Relaxed structures from a DFT study of Al on Si's site next to Mg on Si's site in Si3N4 (P63/m)

They can include metastable forms and reference structures, such as a clean host or a free molecule. Learned potentials proposed many of the starting structures, and made any amorphous part.

A periodic cell (AlMgN96Si70, net moment 1 μB), relaxed in HSE06:
168
Lattice="0 -13.1593 0 11.3963 -6.5797 0 -3.7988 6.5797 11.6104" pbc="T T T"
N 8.609 -15.322 0.716
Si 5.361 -14.7 0.71
Si 10.015 -14.322 0.703
N 5.114 -13.005 0.677
N 1.354 -11.199 0.725
N 8.982 -11.191 0.697
Si -0.213 -10.481 0.719
Si 7.353 -10.539 0.695
N 0.002 -8.769 0.693
N 4.795 -8.745 0.723
Si 1.597 -8.103 0.723
Si 6.2 -7.728 0.745
N 1.408 -6.379 0.721
N 9.032 -6.377 0.74
N 5.178 -4.594 0.715
Si 3.589 -3.922 0.723
N 0.973 -2.153 0.747
N 3.768 -2.214 0.728
Si 2.402 -1.157 0.735
N 7.575 -8.799 0.833
Si 9.157 -8.107 0.774
N 6.486 -11.079 1.986
Si 5.136 -12.039 2.132
Si 9.845 -11.666 2.113
N 6.245 -6.74 2.126
N 10.372 -17.534 2.17
Si 7.802 -15.805 2.175
N 6.215 -15.117 2.166
N 2.356 -13.374 2.182
N 9.997 -13.376 2.159
Si 2.179 -11.652 2.182
N 3.752 -10.996 2.159
Si 4.016 -9.294 2.181
N 2.427 -8.558 2.17
Si 1.396 -5.435 2.172
Si 8.978 -5.399 2.171
Si 6.025 -5.047 2.164
N 0.016 -4.385 2.154
N 2.791 -4.425 2.175
N 7.61 -4.356 2.179
Si 0.193 -2.671 2.203
N 9.953 -8.579 2.273
N 8.611 -15.293 3.626
Si 5.379 -14.671 3.622
Si 10.03 -14.308 3.623
N 5.136 -12.972 3.613
N 1.34 -11.207 3.633
N 9.114 -11.217 3.621
Si -0.22 -10.475 3.628
Mg 7.236 -10.391 3.601
N 4.826 -8.861 3.624
N 0.007 -8.765 3.623
Si 1.607 -8.11 3.623
N 1.409 -6.382 3.623
N 9.04 -6.318 3.637
N 5.19 -4.559 3.611
Si 3.597 -3.903 3.616
N 1.05 -2.204 3.626
N 3.795 -2.197 3.63
Si 2.43 -1.153 3.629
Al 6.171 -7.634 3.704
Si 9.269 -8.013 3.773
N 7.708 -8.602 4.429
Si 5.126 -12.06 5.1
Si 2.175 -11.655 5.084
N 3.753 -11.005 5.101
Si 4.016 -9.307 5.062
N 2.437 -8.558 5.077
N -1.397 -6.79 5.089
Si 1.415 -5.444 5.075
Si 8.961 -5.365 5.084
Si -1.523 -5.079 5.117
Si 5.988 -4.959 5.098
N 0.044 -4.385 5.101
N 2.802 -4.417 5.072
N 7.597 -4.331 5.084
Si 0.309 -2.684 5.105
Si 7.807 -2.623 5.082
N -1.199 -1.877 5.13
N 6.219 -1.945 5.085
N 2.355 -0.218 5.085
N -1.028 2.211 5.089
N 6.5 -11.139 5.208
N 6.059 -6.63 5.185
N 7.642 -8.725 5.983
N 8.611 -15.309 6.544
N 1.355 -11.199 6.542
N 9.005 -11.166 6.538
Si 7.371 -10.603 6.47
Si -0.212 -10.476 6.541
N 0.005 -8.765 6.538
N 4.829 -8.773 6.529
Si 1.603 -8.107 6.524
Si -1.374 -7.734 6.548
Si 6.127 -7.649 6.489
N 1.417 -6.384 6.524
N 9.009 -6.342 6.53
Si 3.577 -3.892 6.532
N 3.789 -2.194 6.533
Si -2.105 -1.449 6.504
Si 2.438 -1.14 6.547
N 5.116 -13.002 6.572
N 5.183 -4.505 6.562
N 1.073 -2.203 6.568
Si 5.377 -1.536 6.551
Si 5.178 -12.009 7.977
N 3.802 -10.966 7.992
N 6.597 -10.964 7.978
Si 4.012 -9.259 7.98
N 2.429 -8.556 7.977
N -1.411 -6.782 7.994
N 6.21 -6.79 7.975
Si 1.383 -5.437 7.976
Si -1.584 -5.06 8.001
Si 6.016 -5.042 7.97
N 0.003 -4.393 7.983
N 2.778 -4.416 7.967
N 7.605 -4.379 7.982
Si 0.224 -2.686 7.988
Si 7.805 -2.661 7.994
N -1.386 -1.972 7.966
N 6.223 -1.969 8.005
N 2.383 -0.2 7.995
Si -2.415 1.173 7.993
Si 2.208 1.521 7.988
N -1.02 2.186 7.991
N 7.599 -8.771 9.326
Si 7.394 -10.491 9.428
N -0.006 -8.774 9.436
N 4.813 -8.753 9.432
Si 1.587 -8.105 9.427
Si -1.386 -7.734 9.447
Si 6.209 -7.738 9.42
N 1.397 -6.386 9.416
N -2.421 -4.606 9.443
N 5.178 -4.619 9.417
Si 3.591 -3.917 9.408
N 1.004 -2.168 9.436
N 3.795 -2.198 9.445
Si -2.209 -1.511 9.426
Si 2.413 -1.156 9.439
N -2.389 0.207 9.429
N 5.229 0.21 9.441
N 1.374 1.968 9.438
Si -0.207 2.672 9.442
Si 5.384 -1.517 9.454
N -2.794 4.413 9.452
N 2.783 -4.427 10.826
Si 5.188 -12.009 10.89
N 3.805 -10.976 10.891
N 6.577 -10.968 10.878
Si 4.002 -9.259 10.883
N 2.416 -8.566 10.875
N -1.43 -6.789 10.893
N 6.204 -6.791 10.866
Si 1.373 -5.44 10.873
Si -1.59 -5.064 10.897
Si 6.01 -5.064 10.863
N -0.004 -4.389 10.876
N 7.599 -4.388 10.878
Si 0.206 -2.676 10.89
Si 7.787 -2.669 10.901
N -1.387 -1.976 10.871
N 6.195 -1.981 10.923
N 2.398 -0.216 10.883
Si -2.42 1.153 10.884
Si 2.213 1.508 10.887
N -1.02 2.164 10.884

A periodic cell (AlMgN96Si70, charge -1), relaxed in HSE06:
168
Lattice="0 -13.1593 0 11.3963 -6.5797 0 -3.7988 6.5797 11.6104" pbc="T T T"
N 8.613 -15.32 0.717
Si 5.363 -14.694 0.715
Si 10.025 -14.314 0.713
N 5.121 -12.998 0.683
N 1.349 -11.208 0.719
N 8.976 -11.196 0.715
Si -0.216 -10.482 0.717
Si 7.356 -10.53 0.707
N 0.004 -8.776 0.682
N 4.788 -8.732 0.721
Si 1.595 -8.106 0.72
Si 6.203 -7.728 0.743
N 1.419 -6.384 0.717
N 9.027 -6.371 0.732
N 5.18 -4.595 0.715
Si 3.589 -3.922 0.726
N 0.98 -2.157 0.741
N 3.773 -2.212 0.728
Si 2.402 -1.159 0.732
N 7.582 -8.788 0.817
Si 9.165 -8.102 0.771
N 6.44 -11.015 1.983
Si 5.134 -12.02 2.134
N 6.246 -6.743 2.127
N 0.027 -4.391 2.133
N 10.367 -17.537 2.168
Si 7.807 -15.802 2.177
N 6.218 -15.114 2.168
N 2.356 -13.377 2.18
N 10.027 -13.376 2.153
Si 2.17 -11.655 2.18
Si 9.819 -11.646 2.187
N 3.738 -10.994 2.161
Si 4.011 -9.292 2.181
N 2.418 -8.567 2.166
Si 1.388 -5.433 2.17
Si 8.975 -5.405 2.172
Si 6.026 -5.051 2.166
N 2.798 -4.43 2.175
N 7.61 -4.356 2.179
Si 0.193 -2.687 2.199
N 9.976 -8.549 2.255
N 8.614 -15.291 3.626
Si 5.38 -14.663 3.623
Si 10.032 -14.289 3.624
N 5.142 -12.963 3.614
N 1.326 -11.217 3.63
N 9.112 -11.217 3.624
Si -0.228 -10.471 3.626
Mg 7.307 -10.494 3.618
N 0.003 -8.767 3.623
N 4.794 -8.837 3.626
Si 1.602 -8.11 3.622
N 1.423 -6.384 3.623
N 9.031 -6.331 3.635
N 5.193 -4.558 3.612
Si 3.597 -3.906 3.617
N 1.053 -2.212 3.623
N 3.798 -2.196 3.63
Si 2.425 -1.159 3.626
Al 6.179 -7.658 3.702
Si 9.267 -8.04 3.764
N 7.7 -8.623 4.419
Si -1.551 -5.062 5.047
Si 5.112 -12.049 5.103
Si 2.162 -11.66 5.08
N 3.734 -11.004 5.1
Si 4.008 -9.306 5.061
N 2.425 -8.567 5.08
N -1.367 -6.792 5.096
Si 1.408 -5.445 5.078
Si 8.958 -5.373 5.079
Si 5.99 -4.965 5.098
N 0.053 -4.395 5.121
N 2.808 -4.423 5.073
N 7.597 -4.331 5.083
Si 0.306 -2.703 5.1
Si 7.811 -2.621 5.08
N -1.191 -1.868 5.127
N 6.221 -1.943 5.085
N 2.354 -0.222 5.082
N -1.033 2.207 5.088
N 6.444 -11.088 5.231
N 6.064 -6.634 5.179
N 7.642 -8.725 5.98
N 8.616 -15.309 6.542
N 1.346 -11.209 6.542
N 8.998 -11.175 6.524
Si 7.371 -10.602 6.466
Si -0.218 -10.478 6.54
N 0.006 -8.774 6.549
N 4.819 -8.763 6.531
Si 1.599 -8.111 6.527
Si -1.365 -7.728 6.538
Si 6.129 -7.652 6.485
N 1.428 -6.389 6.53
N 9.007 -6.343 6.531
Si 3.577 -3.896 6.531
N 3.79 -2.196 6.532
Si -2.104 -1.452 6.495
Si 5.377 -1.535 6.548
Si 2.436 -1.144 6.544
N 5.112 -13.002 6.571
N 5.186 -4.509 6.565
N 1.073 -2.205 6.565
Si 5.18 -12.006 7.973
N 3.8 -10.965 7.989
N 6.596 -10.962 7.981
Si 4.011 -9.256 7.981
N 2.426 -8.561 7.983
N -1.406 -6.784 7.992
N 6.212 -6.791 7.974
Si 1.382 -5.437 7.976
Si -1.588 -5.062 7.979
Si 6.017 -5.043 7.977
N 0.002 -4.394 7.989
N 2.78 -4.416 7.969
N 7.605 -4.378 7.981
Si 0.223 -2.689 7.984
Si 7.809 -2.66 7.99
N -1.386 -1.971 7.962
N 6.226 -1.967 8.001
N 2.383 -0.201 7.993
Si -2.418 1.171 7.992
Si 2.208 1.52 7.984
N -1.022 2.184 7.993
N 7.599 -8.771 9.323
Si 7.398 -10.493 9.425
N -0.005 -8.774 9.44
N 4.813 -8.75 9.433
Si 1.587 -8.103 9.43
Si -1.384 -7.732 9.443
Si 6.211 -7.736 9.422
N 1.401 -6.384 9.42
N -2.419 -4.61 9.435
N 5.18 -4.622 9.425
Si 3.594 -3.918 9.412
N 1.004 -2.167 9.433
N 3.797 -2.197 9.44
Si -2.209 -1.512 9.422
Si 2.414 -1.157 9.436
N -2.388 0.206 9.428
N 5.226 0.211 9.437
N 1.373 1.967 9.436
Si -0.208 2.673 9.442
N -2.791 4.412 9.448
Si 5.386 -1.515 9.451
N 2.785 -4.421 10.828
Si 5.186 -12.006 10.887
N 3.804 -10.971 10.887
N 6.576 -10.968 10.873
Si 4.005 -9.254 10.886
N 2.418 -8.562 10.879
N -1.425 -6.789 10.89
N 6.207 -6.791 10.867
Si 1.379 -5.434 10.877
Si -1.589 -5.065 10.891
Si 6.005 -5.064 10.887
N -0.002 -4.387 10.879
N 7.598 -4.389 10.87
Si 0.207 -2.674 10.888
Si 7.791 -2.672 10.899
N -1.388 -1.981 10.866
N 6.202 -1.975 10.916
N 2.398 -0.214 10.88
Si -2.423 1.152 10.886
Si 2.213 1.51 10.886
N -1.019 2.164 10.885

A periodic cell (AlMgN96Si70, charge -2, net moment 1 μB), relaxed in HSE06:
168
Lattice="0 -13.1593 0 11.3963 -6.5797 0 -3.7988 6.5797 11.6104" pbc="T T T"
N 8.613 -15.314 0.72
Si 5.37 -14.691 0.717
Si 10.028 -14.311 0.718
N 5.115 -12.998 0.685
N 1.351 -11.206 0.722
N 8.983 -11.182 0.723
Si -0.214 -10.476 0.725
Si 7.361 -10.515 0.709
N 0.007 -8.771 0.698
N 4.797 -8.74 0.719
Si 1.597 -8.105 0.719
Si 9.184 -8.093 0.74
Si 6.202 -7.716 0.722
N 1.426 -6.382 0.716
N 9.014 -6.363 0.736
N 5.182 -4.553 0.698
Si 3.585 -3.91 0.719
N 1.029 -2.183 0.713
N 3.782 -2.204 0.728
Si 2.418 -1.152 0.724
N 7.593 -8.771 0.768
N 6.44 -11.022 1.971
Si 5.134 -12.015 2.135
N 6.18 -6.704 2.072
Si 6.017 -5.029 2.15
N 0.039 -4.391 2.13
N 10.368 -17.516 2.171
Si 7.809 -15.795 2.18
N 6.22 -15.106 2.174
N 2.357 -13.379 2.179
N 10.035 -13.377 2.155
Si 2.17 -11.655 2.182
Si 9.828 -11.646 2.192
N 3.736 -10.993 2.162
Si 4.007 -9.287 2.183
N 2.412 -8.566 2.166
N 10.075 -8.504 2.167
Si 1.397 -5.434 2.17
Si 8.98 -5.388 2.175
N 2.806 -4.425 2.175
N 7.607 -4.345 2.176
Si 0.232 -2.688 2.168
N 8.613 -15.287 3.63
Si 5.383 -14.649 3.63
Si 10.032 -14.284 3.631
N 5.166 -12.943 3.629
N 9.116 -11.261 3.63
N 1.324 -11.218 3.631
Mg 7.31 -10.56 3.628
Si -0.228 -10.466 3.634
N 0.003 -8.763 3.631
N 4.756 -8.808 3.628
N 7.711 -8.625 3.625
Si 1.601 -8.107 3.627
Si 9.292 -8.016 3.628
Al 6.162 -7.651 3.625
N 1.425 -6.379 3.624
N 9.106 -6.296 3.631
N 5.198 -4.585 3.625
Si 3.61 -3.911 3.623
N 1.034 -2.202 3.627
N 3.801 -2.194 3.627
Si 2.417 -1.164 3.628
Si 5.133 -12.015 5.124
Si 2.169 -11.655 5.079
N 3.735 -10.993 5.1
Si 4.006 -9.287 5.073
N 2.411 -8.567 5.087
N -1.362 -6.797 5.107
Si 1.397 -5.434 5.079
Si 8.98 -5.388 5.088
Si -1.568 -5.066 5.068
Si 6.018 -5.029 5.1
N 0.039 -4.391 5.123
N 2.807 -4.425 5.07
N 7.608 -4.345 5.08
Si 0.232 -2.688 5.087
Si 7.81 -2.635 5.08
N -1.321 -1.925 5.089
N 6.22 -1.945 5.086
N 2.357 -0.22 5.076
N -1.029 2.223 5.099
N 6.181 -6.705 5.179
N 6.44 -11.023 5.284
N 8.613 -15.314 6.541
N 1.347 -11.208 6.539
N 8.982 -11.182 6.537
Si -0.216 -10.475 6.546
Si 7.36 -10.516 6.546
N 7.593 -8.772 6.483
N 4.796 -8.74 6.537
Si 1.596 -8.105 6.533
Si 9.184 -8.095 6.517
Si -1.369 -7.73 6.545
Si 6.203 -7.717 6.529
N 1.425 -6.383 6.531
N 9.017 -6.363 6.527
Si 3.588 -3.91 6.524
N 1.029 -2.183 6.541
N 3.783 -2.204 6.527
Si 5.37 -1.531 6.544
Si 2.418 -1.153 6.531
N 5.114 -12.997 6.575
N 0.005 -8.771 6.566
N 5.186 -4.552 6.55
Si 5.179 -12.01 7.989
N 3.797 -10.966 7.994
N 6.586 -11.001 8.035
Si 4.011 -9.252 7.981
N 2.421 -8.56 7.989
N -1.405 -6.78 7.996
N 6.188 -6.783 8
Si 1.378 -5.431 7.977
Si -1.595 -5.054 7.981
Si 6.012 -5.059 7.983
N 0.002 -4.389 7.993
N 2.782 -4.416 7.965
N 7.603 -4.385 7.979
Si 0.209 -2.677 7.981
Si 7.806 -2.67 7.983
N -1.376 -1.967 7.973
N 6.223 -1.971 7.992
N 2.378 -0.205 7.979
Si -2.42 1.152 7.981
Si 2.208 1.519 7.978
N -1.027 2.181 7.992
N -0.006 -8.773 9.447
N 7.595 -8.774 9.423
N 4.813 -8.749 9.438
Si 1.587 -8.1 9.433
Si -1.383 -7.729 9.44
Si 6.216 -7.732 9.436
N 1.402 -6.381 9.422
N -2.419 -4.604 9.444
N 5.182 -4.604 9.429
Si 3.593 -3.915 9.41
N 1.013 -2.174 9.428
N 3.796 -2.195 9.43
Si -2.21 -1.525 9.426
Si 5.385 -1.518 9.442
Si 2.414 -1.155 9.424
N -2.388 0.2 9.429
N 5.201 0.202 9.449
N 1.37 1.971 9.427
Si -0.213 2.673 9.437
N -2.785 4.409 9.434
Si 7.389 -10.491 9.453
N 2.79 -4.421 10.829
Si 5.177 -12.006 10.892
N 3.8 -10.965 10.886
N 6.572 -10.979 10.897
Si 4.008 -9.25 10.886
N 2.423 -8.553 10.881
N -1.422 -6.783 10.886
N 6.198 -6.781 10.881
Si 1.382 -5.431 10.88
Si -1.586 -5.058 10.891
Si 6.002 -5.056 10.891
N 0.002 -4.387 10.882
N 7.599 -4.389 10.868
Si 0.214 -2.673 10.886
Si 7.805 -2.675 10.884
N -1.376 -1.978 10.872
N 6.221 -1.966 10.893
N 2.384 -0.204 10.859
Si -2.423 1.148 10.881
Si 2.209 1.52 10.877
N -1.02 2.165 10.881

A periodic cell (AlMgN96Si70, net moment 1 μB), relaxed in DD-r2SCAN (24.8% exact exchange):
168
Lattice="0 -13.1054 0 11.3496 -6.5527 0 -3.7832 6.5527 11.5686" pbc="T T T"
N 8.575 -15.259 0.713
Si 5.341 -14.636 0.707
Si 9.975 -14.264 0.7
N 5.095 -12.949 0.674
N 1.354 -11.153 0.722
N 8.952 -11.145 0.692
Si 7.328 -10.496 0.693
Si -0.206 -10.437 0.716
N 0.005 -8.732 0.691
N 4.777 -8.71 0.72
Si 1.593 -8.066 0.72
Si 6.177 -7.698 0.742
N 1.405 -6.349 0.719
N 8.998 -6.349 0.737
N 5.162 -4.576 0.712
Si 3.58 -3.906 0.72
N 3.756 -2.204 0.725
N 0.971 -2.146 0.744
Si 2.394 -1.154 0.732
N 7.547 -8.763 0.828
Si 9.122 -8.072 0.772
N 6.467 -11.038 1.977
Si 5.121 -11.988 2.124
Si 9.813 -11.621 2.098
N 6.222 -6.714 2.118
N 0.019 -4.367 2.15
N 10.335 -17.46 2.162
Si 7.771 -15.739 2.166
N 6.191 -15.054 2.158
N 2.35 -13.321 2.174
N 9.956 -13.322 2.151
Si 2.175 -11.606 2.174
N 3.741 -10.951 2.151
Si 4 -9.256 2.173
N 2.419 -8.521 2.162
Si 1.396 -5.41 2.165
Si 8.947 -5.374 2.163
Si 6.005 -5.028 2.156
N 2.785 -4.405 2.167
N 7.582 -4.338 2.171
Si 0.194 -2.659 2.195
N 9.914 -8.544 2.265
N 8.577 -15.231 3.613
Si 5.359 -14.608 3.609
Si 9.99 -14.251 3.61
N 5.116 -12.917 3.6
N 1.34 -11.16 3.62
N 9.081 -11.171 3.607
Si -0.213 -10.432 3.614
Mg 7.2 -10.344 3.587
N 4.808 -8.828 3.611
N 0.01 -8.728 3.61
Si 1.603 -8.073 3.61
N 1.408 -6.353 3.61
N 9.008 -6.288 3.623
N 5.174 -4.54 3.598
Si 3.588 -3.887 3.603
N 1.047 -2.195 3.612
N 3.782 -2.187 3.617
Si 2.422 -1.149 3.615
Al 6.146 -7.603 3.69
Si 9.235 -7.975 3.758
N 7.68 -8.565 4.405
Si 4 -9.269 5.043
Si 5.111 -12.009 5.081
Si 2.17 -11.609 5.065
N 3.742 -10.959 5.083
N 2.429 -8.521 5.058
N -1.392 -6.762 5.069
Si 1.416 -5.419 5.056
Si 8.93 -5.339 5.066
Si -1.508 -5.06 5.106
Si 5.968 -4.941 5.079
N 0.047 -4.366 5.079
N 2.796 -4.397 5.053
N 7.569 -4.312 5.065
Si 0.309 -2.671 5.086
Si 7.775 -2.611 5.063
N -1.194 -1.869 5.111
N 6.195 -1.935 5.067
N 2.348 -0.219 5.067
N -1.018 2.204 5.07
N 6.481 -11.096 5.189
N 6.037 -6.605 5.167
N 7.613 -8.689 5.969
Si 7.347 -10.56 6.445
N 8.577 -15.247 6.52
N 5.098 -12.945 6.548
N 1.355 -11.153 6.518
N 8.975 -11.118 6.516
Si -0.205 -10.432 6.516
N 0.008 -8.728 6.513
N 4.811 -8.739 6.506
Si 1.598 -8.07 6.5
Si -1.368 -7.704 6.524
Si 6.102 -7.619 6.465
N 1.413 -6.354 6.499
N 8.975 -6.313 6.506
N 5.168 -4.488 6.537
Si 3.569 -3.876 6.508
N 1.07 -2.195 6.544
N 3.777 -2.184 6.509
Si 5.357 -1.526 6.527
Si -2.094 -1.44 6.48
Si 2.43 -1.137 6.523
Si 5.162 -11.958 7.948
N 6.576 -10.917 7.948
N 2.42 -8.519 7.948
N 6.187 -6.764 7.945
Si 1.383 -5.412 7.947
Si 5.996 -5.023 7.94
N 2.772 -4.396 7.937
N -1.379 -1.962 7.937
N 3.789 -10.921 7.963
Si 3.995 -9.22 7.951
N -1.402 -6.755 7.964
Si -1.572 -5.041 7.974
N 0.007 -4.374 7.954
N 7.578 -4.36 7.953
Si 0.224 -2.674 7.959
Si 7.774 -2.649 7.965
N 6.199 -1.96 7.975
N 2.377 -0.201 7.966
Si -2.401 1.171 7.963
Si 2.203 1.513 7.959
N -1.01 2.179 7.962
N 7.571 -8.734 9.294
Si 7.37 -10.448 9.393
N -0.003 -8.737 9.401
N 4.795 -8.718 9.398
Si 1.583 -8.068 9.392
Si -1.378 -7.703 9.413
Si 6.186 -7.707 9.385
N 1.395 -6.357 9.381
N -2.406 -4.587 9.409
N 5.162 -4.6 9.381
Si 3.582 -3.901 9.374
N 1.001 -2.16 9.401
N 3.783 -2.188 9.411
Si -2.197 -1.502 9.392
Si 5.364 -1.508 9.42
Si 2.405 -1.153 9.405
N -2.376 0.209 9.394
N 5.211 0.211 9.407
N 1.374 1.959 9.404
Si -0.2 2.662 9.407
N -2.781 4.394 9.417
N 6.555 -10.92 10.838
Si 3.986 -9.22 10.843
N 2.408 -8.53 10.836
N 6.182 -6.764 10.826
Si 1.372 -5.415 10.833
Si 5.99 -5.045 10.821
N -0.001 -4.37 10.836
N 2.777 -4.408 10.786
N 7.572 -4.369 10.837
N -1.38 -1.966 10.832
N 2.392 -0.217 10.844
Si -2.405 1.151 10.845
Si 2.208 1.5 10.848
N -1.01 2.157 10.845
Si 5.172 -11.958 10.851
N 3.793 -10.93 10.851
N -1.42 -6.762 10.853
Si -1.58 -5.045 10.858
Si 0.206 -2.664 10.85
Si 7.756 -2.657 10.861
N 6.171 -1.972 10.883

A periodic cell (AlMgN96Si70, charge -1), relaxed in DD-r2SCAN (24.8% exact exchange):
168
Lattice="0 -13.1054 0 11.3496 -6.5527 0 -3.7832 6.5527 11.5686" pbc="T T T"
N 8.579 -15.257 0.715
Si 5.343 -14.629 0.713
Si 9.985 -14.255 0.711
N 5.104 -12.94 0.681
N 1.349 -11.161 0.717
N 8.945 -11.15 0.713
Si 7.332 -10.486 0.706
Si -0.209 -10.438 0.714
N 0.007 -8.738 0.681
N 4.77 -8.697 0.719
Si 1.591 -8.069 0.718
Si 6.179 -7.697 0.742
N 1.416 -6.354 0.715
N 8.993 -6.341 0.73
N 5.164 -4.575 0.713
Si 3.58 -3.905 0.724
N 3.761 -2.201 0.726
N 0.978 -2.148 0.739
Si 2.393 -1.155 0.73
N 7.555 -8.75 0.812
Si 9.131 -8.064 0.769
N 6.421 -10.969 1.977
N 9.989 -13.323 2.145
Si 5.118 -11.967 2.127
N 6.222 -6.716 2.12
N 0.029 -4.372 2.126
N 10.33 -17.462 2.16
Si 7.776 -15.736 2.169
N 6.193 -15.05 2.161
N 2.35 -13.323 2.173
Si 2.166 -11.609 2.172
Si 9.782 -11.599 2.179
N 3.726 -10.948 2.153
Si 3.995 -9.252 2.174
N 2.408 -8.529 2.159
N 9.937 -8.511 2.247
Si 1.387 -5.408 2.163
Si 8.944 -5.379 2.165
Si 6.006 -5.031 2.159
N 2.791 -4.408 2.167
N 7.582 -4.337 2.171
Si 0.194 -2.675 2.191
N 8.58 -15.228 3.614
Si 5.36 -14.599 3.61
Si 9.992 -14.23 3.611
N 5.123 -12.906 3.602
N 1.326 -11.171 3.618
N 9.081 -11.171 3.612
Mg 7.283 -10.452 3.606
Si -0.221 -10.427 3.613
N 4.773 -8.801 3.613
N 0.006 -8.73 3.611
Si 1.597 -8.072 3.61
N 1.42 -6.354 3.611
N 8.998 -6.3 3.623
N 5.177 -4.538 3.6
Si 3.588 -3.889 3.605
N 1.049 -2.203 3.611
N 3.785 -2.185 3.617
Si 2.416 -1.156 3.614
Si 9.232 -8.003 3.749
Al 6.152 -7.628 3.689
N 7.672 -8.586 4.396
Si 3.991 -9.266 5.044
Si -1.541 -5.041 5.029
Si 5.097 -11.996 5.084
Si 2.158 -11.613 5.062
N 3.722 -10.957 5.082
N 2.416 -8.529 5.063
N -1.358 -6.765 5.078
Si 1.407 -5.419 5.061
Si 8.926 -5.347 5.061
Si 5.969 -4.946 5.08
N 0.056 -4.375 5.102
N 2.802 -4.402 5.056
N 7.569 -4.312 5.065
Si 0.305 -2.69 5.082
Si 7.78 -2.609 5.062
N -1.186 -1.857 5.109
N 6.196 -1.932 5.067
N 2.347 -0.222 5.065
N -1.023 2.201 5.07
N 6.424 -11.041 5.213
N 6.042 -6.609 5.161
N 7.613 -8.688 5.966
Si 7.347 -10.557 6.443
N 8.582 -15.246 6.519
N 5.094 -12.944 6.547
N 1.346 -11.163 6.519
N 8.966 -11.127 6.502
Si -0.211 -10.434 6.517
N 0.009 -8.736 6.526
N 4.8 -8.727 6.508
Si 1.595 -8.073 6.504
Si -1.359 -7.696 6.515
Si 6.105 -7.621 6.462
N 1.425 -6.359 6.508
N 8.973 -6.313 6.507
N 5.17 -4.491 6.541
Si 3.569 -3.879 6.508
N 1.069 -2.196 6.542
N 3.778 -2.185 6.509
Si 5.356 -1.524 6.525
Si -2.093 -1.442 6.472
Si 2.426 -1.141 6.521
Si 5.164 -11.953 7.945
N 6.189 -6.764 7.945
Si 1.381 -5.411 7.948
Si 5.996 -5.024 7.948
N 2.774 -4.395 7.941
N -1.379 -1.96 7.933
N 3.788 -10.919 7.961
N 6.574 -10.915 7.952
Si 3.994 -9.217 7.953
N 2.417 -8.523 7.955
N -1.397 -6.756 7.964
Si -1.577 -5.042 7.951
N 0.005 -4.374 7.961
N 7.577 -4.358 7.953
Si 0.223 -2.676 7.956
Si 7.777 -2.647 7.961
N 6.201 -1.956 7.973
N 2.377 -0.202 7.964
Si -2.403 1.17 7.963
Si 2.202 1.512 7.956
N -1.013 2.178 7.964
N 7.571 -8.734 9.292
Si 7.373 -10.449 9.391
N -0.002 -8.737 9.406
N 4.795 -8.714 9.399
Si 1.583 -8.066 9.397
Si -1.377 -7.701 9.409
Si 6.188 -7.704 9.388
N 1.399 -6.354 9.387
N -2.404 -4.59 9.401
N 5.164 -4.602 9.391
Si 3.585 -3.901 9.379
N 1.001 -2.158 9.4
N 3.785 -2.186 9.407
Si -2.197 -1.502 9.388
Si 5.366 -1.505 9.418
Si 2.406 -1.153 9.404
N -2.375 0.209 9.395
N 5.207 0.214 9.404
N 1.373 1.959 9.403
Si -0.202 2.663 9.408
N -2.778 4.394 9.414
Si 5.169 -11.953 10.848
N 3.791 -10.924 10.848
N 6.554 -10.921 10.834
Si 3.989 -9.214 10.847
N 2.409 -8.525 10.84
N 6.185 -6.764 10.828
Si 1.378 -5.408 10.839
Si 5.985 -5.044 10.848
N 0.001 -4.368 10.84
N 2.779 -4.4 10.791
N 7.57 -4.369 10.832
Si 0.206 -2.661 10.85
N -1.381 -1.97 10.827
N 2.391 -0.214 10.841
Si -2.408 1.151 10.848
Si 2.208 1.503 10.847
N -1.01 2.159 10.846
N -1.415 -6.762 10.851
Si -1.578 -5.045 10.852
Si 7.759 -2.659 10.86
N 6.178 -1.964 10.877
